Ca$_{3}$SnF$_{2}$ (space group Cmcm), (001)-plane biaxial strain: +1.6% by PBE0+SOC → calculated direct gap E$_{g}$,dir 2.092 eV
Ga2S2Te (space group I41md), +3% uniaxial strain along [100] by GGA-PBEsol → static dielectric constant κ 10
Nb$_{5}$Mo$_{3}$ (space group P4/mmm), (100)-plane biaxial strain: +2% by HSE (remark: without LO-TO splitting) → highest-frequency Γ mode without LO–TO splitting 242 1/cm
CsAuZnSe2 (space group Cmme) by r²SCAN → volume 29 Å³ per atom
In4NP3 (space group P-4m2) by SevenNet-l3i5+D3(BJ) (machine-learned potential) → volume 22 Å³ per atom
ordered CaAs$_{0.25}$P$_{2.75}$ (space group P1), +2% biaxial strain in (100), no Poisson relaxation by GLLB-SC → calculated direct gap E$_{g}$,dir 2.280 eV
KPbSb (space group P6$_{3}$mc) by r²SCAN → volume 38 Å³ per atom
CsRb3Fe2O4 (space group Amm2) by r²SCAN (remark: doubtful: two programs disagree under PBEsol) → highest spin moment of any atom 3.102 μ_B
RbCoF$_{6}$ (space group R$\bar{3}$m) by HSE → calculated E$_{g}$ 2.6 eV
Al$_{2}$Se$_{5}$ (space group I4/m) by r²SCAN+D3(BJ)-ATM → lowest zone-center optical phonon frequency (negative if imaginary) 100.6 1/cm, ⟨ε$_{∞}$⟩ 8.512, static refractive index n(0) averaged over directions 2.918, birefringence (n$_{e}$ − n$_{o}$) -0.749
RbScCdBr$_{6}$ (space group P312) by N12-SX → calculated direct gap E$_{g}$,dir 4.199 eV
K$_{3}$YI$_{6}$ (space group R$\bar{3}$) by rMS-RPBEl → volume 54 Å³ per atom